First-principles data

DFT-r2SCAN gives PdTiZr2Si4 (Pm) a length of lattice vector a of 5.037 Å, a lattice parameter b of 3.704 Å, a cell length c of 7.209 Å and a ∠(a, c) of the conventional cell of 90.31 deg.
DFT-PBEsol gives InLu3Ga4O12 (R3) (remark: doubtful) a reciprocal of the direction-averaged inverse hole effective mass of 2.860 m0.
HSE03 predicts that a sheet of 1T-SnSe2 (P-3m1) (2 layers) has an E_vac − E_VBM of 6.34 eV.
DFT-PBE predicts that TiZrC2 (R-3m) has a mean density of states in a window of roughly ±0.2 eV centred on E_F of 0.155 states/eV per atom and an average electron speed at the Fermi level of 5.491 10⁵ m/s.
DFT (LDA) gives a SnCdSrH2(11-20) slab (P3m1) (9.5-Å-thick slab) an E_vac − E_CBM of 4.02 eV.
PBE+D3(BJ) gives a 2D sheet of SbNbTe4 (Pmn2_1) (2-layer stack) a mean density of states in a window of roughly ±0.2 eV centred on E_F of 0.540 states/eV per atom.
SevenNet-l3i5 (machine-learned potential) gives InVC2 (P3m1) a K_0 of 111 GPa.
PBE+U gives AlCrMnVO6 (R3) a largest atomic spin magnetic moment of 4.450 μB.
PBE+D3(BJ) gives InGa2Bi3 (P3m1) (remark: doubtful) a mean density of states in a window of roughly ±0.4 eV centred on E_F of 0.157 states/eV per atom.
GFN1-xTB (tight binding) gives a neutral Si vacancy (site 3 of 5) in GeSi9 (I-4m2) (50-atom cell) (remark: doubtful: a label or description may not fit the structure that was computed) a calculated HOMO-LUMO gap of 0.000 eV.
DFT-PBEsol predicts that Ce incorporated on the Y sublattice in AlIn2YO6 (R3) (x_Ce = 25%) (remark: doubtful: the moment doesn't fit the electron count, so bands are partly filled on this k-mesh) has a net spin magnetic moment per cell of 0.743 μB and a largest atomic spin magnetic moment of 0.654 μB.
DFT (LDA) gives a 2D sheet of W3MoSe2Te6 an E_form of -0.08 eV/atom.
DFT-PBEsol gives Sb substituting for Cd (site 2 of 4) in Mg2Cd4Se3Te3 (P3m1) (1 in 12) a length of lattice vector a of 4.444 Å, a cell length c of 21.65 Å, an average distance from the dopant site to its 4 nearest neighbors of 2.907 Å and a relative change in mean atomic volume of 1.348 %.
PBE+D3(BJ) gives a sheet of In4TeSe2S (Pm) (1 layer) (remark: doubtful) an E_vac − E_CBM of 4.38 eV.
DFT-PBEsol predicts that a (10-10) film of NiTe2 (about 10 Å thick, with P for the outermost Te) has a mean density of states in a window of roughly ±0.2 eV centred on E_F of 0.496 states/eV per atom.
PET-OMat-S (machine-learned potential) gives D0a Ni3Ta an E_form of -0.36 eV/atom.
DFT-PBEsol gives a FeSr2H6(111) slab (Fm-3m) (8.6-Å-thick slab) (remark: doubtful) an E_vac − E_VBM of 2.37 eV.
PET-MAD-S 1.6 (machine-learned potential) predicts that an orthorhombic barium chloride(010) slab (4.7-Å-thick slab) has a surface energy per unit area of 0.21 J/m2.
DFT-PBEsol gives a magnesium oxide(001) slab (6.3-Å-thick slab) a mean nearest-neighbor separation of 2.099 Å, an extent of the slab's atomic coordinates along the surface normal of 4.269 Å and a shortest interatomic distance of 2.089 Å.
PW91 gives a PtCoSi2(100) slab (Pmn2_1) (10.3-Å-thick slab) an E_vac − E_F of 4.65 eV.
HSE06@PBE predicts that a rhombohedral perovskite cesium germanium chloride(11-20) slab (3.9-Å-thick slab) has a calculated energy band gap of 4.35 eV.
DFT-HSE06 gives a silver copper sulfide(010) slab (Cmcm) (13.5-Å-thick slab) an E_vac − E_CBM of 4.35 eV.
LAK predicts that a neutral O vacancy in tetragonal rutile vanadium dioxide (24 atoms/cell) (remark: doubtful) has a net spin magnetic moment per cell of 10 μB.
DFT-PBEsol gives Mo substituting for Nb in KNaTaNbO6 (F-43m) (1 in 4) a length of lattice vector a of 7.916 Å, an average distance from the dopant site to its 6 nearest neighbors of 1.940 Å and a relative change in mean atomic volume of -0.705 %.